Computed values

crystal & symmetry & method & remark & mixing enthalpy with respect to Pm-3m SrNbO3 and Pm-3m BaNbO3 [meV/atom] \\
\hline
cubic ordered Ba0.5Sr0.5NbO3 & Fm-3m & optB88-vdW & doubtful: it includes the strain energy of another functional's geometry & 4.548 \\